First-principles data

According to HSE06, Ti6CSb (R-3) has a cell volume per atom of 16.0 A^3/atom. At the r²SCAN+D3(BJ) level, Al3GaO4 (P1) (+2.4% uniaxial strain along [001], other dimensions held) shows an orientationally averaged electronic relative permittivity ε_r,∞ of 3.896 and a directionally averaged long-wavelength refractive index of 1.974. At the PET-OMAD-S (machine-learned potential) level, Sn3Se4 (C2/m) shows a cell volume per atom of 27.2 A^3/atom. At the HSE06 level, Ag2SnGeBr6 (R3) (uniaxially strained by -4.5% along [0001]) shows a cell volume per atom of 32.8 A^3/atom. At the PET-OMAD-S (machine-learned potential) level, Zr2Si3 (Fdd2) shows a K_0 of 130 GPa. According to r2SCAN, KCaClBr2 (Cmcm) has a cell volume per atom of 30.7 A^3/atom. At the HSE06 level, Nb5VIn2 (I4/mmm) shows a K_0 of 153 GPa. At the MACE-MPA-0 (machine-learned potential) level, CaAuGa6 (P4/mmm) (remark: without LO-TO splitting) shows a highest-frequency Γ mode without LO–TO splitting of 219 cm^-1.